DFT results

According to harmonic transition-state theory on rev-vdW-DF2, the elementary step CH3C(C)CHC(C)CH* + O* → CH3C(C)CHC(C)C* + OH* on Ru(0001) (remark: this method missed its lab check on barriers) has a log10 of the forward rate coefficient in s⁻¹ per surface site at 200 °C, for unit coverages of the reactants of -3.8, a log10 of the forward rate coefficient in s⁻¹ per surface site at 300 °C, for unit coverages of the reactants of -0.8, a log10 of the forward rate coefficient in s⁻¹ per surface site at 400 °C, for unit coverages of the reactants of 1.3 and a log10 of the site-normalized backward rate constant in s⁻¹ at unit coverages, 300 °C of 5.0.
According to harmonic transition-state theory on optB88-vdW//rev-vdW-DF2, the surface reaction BH2N(CH3)2_ads → N(CH3)2_ads + BH2_ads over Mo(110) (remark: the same calculation in rev-vdW-DF2 missed its lab check on barriers) has a base-10 logarithm of the forward reaction rate constant in s⁻¹ at 200 °C of 1.9, a base-10 logarithm of the forward reaction rate constant in s⁻¹ at 300 °C of 4.0, a base-10 logarithm of the forward reaction rate constant in s⁻¹ at 400 °C of 5.6, a log10 of the site-normalized backward rate constant in s⁻¹ at unit coverages, 300 °C of 5.2 and a log10 of the reaction probability per gas-surface collision at 300 °C of 0.0.